Calculated properties

a free-standing (111) film of 5 cation layers cut from cubic (Fm-3m) HfO2, bare, held to its symmetry; one-shot HSE06 on r2SCAN+rVV10 orbitals and geometries (remark: this method missed its lab check; keeps its phase only while its symmetry is held; the k-mesh can miss a band edge); ionisation energy I from bulk Ev (mean of top and bottom faces): 7.90 eV
freestanding Hf0.5Zr0.5O2 membrane with (112) faces and 8 cation layers, derived from the tetragonal P42/nmc polymorph, hkl for a 3.6 × 3.6 × 5.2 Å cell, Hf/Zr planes alternating, +1 O (peroxide) per face per 37 Å²; r2SCAN+rVV10 (remark: the same calculation in HSE06 missed its lab check; the k-mesh can miss a band edge); ionisation energy I from bulk Ev (mean of top and bottom faces): 7.59 eV
m-ZrO2 (011) slab in vacuum (P21/c, 8 cation layers), O-to-N exchange at 3:2, 1× per face per 38 Å² cell; one-shot HSE06 on r2SCAN+rVV10 orbitals and geometries (remark: not checked against measurements; the k-mesh can miss a band edge); ionization energy averaged over both surfaces: 5.71 eV; Eea averaged over the two sides: 1.43 eV; calculated band gap (counting any surface states): 4.28 eV